| formula | space group | method | result |
|---|---|---|---|
| dolomite-type MnSn(BO₃)₂ | - | r2SCAN+U | rms displacement along one axis at 0 K (Mn) 0.043 Å; rms displacement along one axis at 0 K (Sn) 0.030 Å; rms displacement along one axis at 0 K (B) 0.051 Å; rms displacement along one axis at 0 K (O) 0.054 Å |
| Cs₃RbK₂Bi₂ | No. 156 | r2SCAN+rVV10 | rms displacement along one axis at 0 K (Cs) 0.056 Å; rms displacement along one axis at 0 K (Rb) 0.065 Å; rms displacement along one axis at 0 K (K) 0.077 Å; rms displacement along one axis at 0 K (Bi) 0.045 Å |
| RbCuCl3 | C2/c | r2SCAN+rVV10 | rms displacement along one axis at 0 K (Rb) 0.060 Å; rms displacement along one axis at 0 K (Cu) 0.052 Å; rms displacement along one axis at 0 K (Cl) 0.063 Å |
| BaCu₂SnS₄ | No. 152 | r2SCAN | rms displacement along one axis at 0 K (Ba) 0.041 Å; rms displacement along one axis at 0 K (Cu) 0.054 Å; rms displacement along one axis at 0 K (Sn) 0.038 Å; rms displacement along one axis at 0 K (S) 0.053 Å |
| CsGdSiS₄ | No. 19 | r2SCAN+rVV10 | rms displacement along one axis at 0 K (Cs) 0.051 Å; rms displacement along one axis at 0 K (Gd) 0.037 Å; rms displacement along one axis at 0 K (Si) 0.049 Å; rms displacement along one axis at 0 K (S) 0.055 Å |
| AgInF₄ | No. 14 | r2SCAN | rms displacement along one axis at 0 K (Ag) 0.057 Å; rms displacement along one axis at 0 K (In) 0.039 Å; rms displacement along one axis at 0 K (F) 0.072 Å |
| Cs2MnP2O7 | Pnma | r2SCAN+U | rms displacement along one axis at 0 K (Cs) 0.048 Å; rms displacement along one axis at 0 K (Mn) 0.046 Å; rms displacement along one axis at 0 K (P) 0.046 Å; rms displacement along one axis at 0 K (O) 0.069 Å |
| SrAl₂Sb₂ | No. 166 | r2SCAN+rVV10 | rms displacement along one axis at 0 K (Sr) 0.046 Å; rms displacement along one axis at 0 K (Al) 0.056 Å; rms displacement along one axis at 0 K (Sb) 0.040 Å |